First-principles data

| formula | space group | case | method | result |
|---|---|---|---|---|
| SnS2 | - | atomically thin sheet, bilayer, 180° twist, S on top of S | MS2 | valence band maximum below the vacuum level 7.03 eV |
| orthorhombic ZnCd2Se2Te | Imm2 | - | DFT-PBE | me* 0.05 m0 |
| ScNbSi2 | Pmn21 | - | PET-OMAD-S (machine-learned potential) | polycrystalline shear modulus in the Voigt-Reuss-Hill approximation 82.60 GPa; modulus of elasticity (Hill average) 205.5 GPa; frequency of the highest optical mode at Γ in the computed cell 411.5 cm-1 |
| trigonal ZrSSe | P3m1 | - | rev-vdW-DF2 | incompressibility 37 GPa |